## methylated a-SiO2 (SiOCH model) with 2.8 Si-CH3 and 1.4 OH per nm², reaction O-H* + SiMe2Cl2 → O-SiMe2Cl* + HCl (SiMe2Cl2 = dichlorodimethylsilane), 1.45 nm² cell
r²SCAN+rVV10 results
remark: one patch of a glass that a learned potential made; the slab may have a lower form
dTS(H–Cl) of the bond formed in the reaction: 2.16 Å
dTS(Si–O) of the bond formed in the reaction: 2.03 Å
dTS(O–H) of the bond cleaved in the reaction: 0.98 Å
dTS(Si–Cl) of the bond cleaved in the reaction: 2.24 Å
lower bound on the imaginary frequency along the reaction coordinate at the transition state: 69 1/cm
zero-point correction to the activation energy measured from the separated reactants: 0.03 eV

## otherwise H-terminated Si(001)-(2×1), reaction Cl* + H* → HCl(g) (recombinative desorption; both atoms leave one Si atom) with both atoms from the first of two neighbouring top atoms that aren't dimerised (SiH-Cl and GeH-H), 2.36 nm² cell
r²SCAN+rVV10 results
transition-state interatomic distance of the H–Cl bond made in the reaction: 1.46 Å
TS bond length of the Si–H bond that is cleaved: 1.77 Å
TS bond length of the Si–Cl bond that is cleaved: 2.89 Å
νi(TS), lower bound: 167 1/cm